Simulation summary

We ran r²SCAN on Y₂CuSb₄ in P4̄m2, No. 115 and found that its compression modulus is 72 GPa.

When Sr₁₆Ru₁₅O₄₈ in P1̄, No. 2 is calculated with r²SCAN, the compression modulus is 169 GPa.